- surface of amorphous InGaZnO4, initially clean, with HBr adsorbed at an areal density of 12.0 nm⁻², removal of one surface atom as GaBr3(g), surface unit cell of 1.16 nm²: RPBE//r²SCAN+rVV10 (remark: not checked against measurements; a rebuilt layer, which a real surface needn't reach; an upper bound; one patch of a glass that a learned potential made) energy cost of removal at the easiest site found, with any ligands abstracted from the surface 0.12 eV